## Ca3EuO12Zr4 in Pm
DFT-r2SCAN results
Zr–O nearest-neighbor distance: 2.09 Å
Ca–O nearest-neighbor distance: 2.33 Å
Eu–O nearest-neighbor distance: 2.44 Å

## Cu5Ni6Pt in Immm
DFT-r2SCAN results
Ni–Cu nearest-neighbor distance: 2.46 Å
dNN(Cu–Cu): 2.48 Å
Ni–Pt nearest-neighbor distance: 2.54 Å